- methylated amorphous SiO2 (a model of SiOCH), with 2.8 Si-CH3 and 1.4 OH per nm², reaction RuCpEt(CO)2 → Ru(C5H5)Et(CO)* + CO (RuCpEt(CO)2 = dicarbonyl(cyclopentadienyl)(ethyl)ruthenium) at a full inhibitor layer of bis(dimethylamino)dimethylsilane (bound by SiMe2(NMe2)2 + H* → SiC4H12N* + C2H7N; 0.7 per nm²), 1.45 nm² cell: ωB97M-V//r2SCAN+rVV10 (remark: not checked against measurements; from a constrained structure, not a true saddle; one patch of a glass that a learned potential made; the slab may have a lower form) apparent barrier (transition state vs. separated reactants) 1.86 eV, activation barrier from the adsorbed state 2.61 eV, ΔETS, inhibited minus uninhibited surface, each at its best site 0.47 eV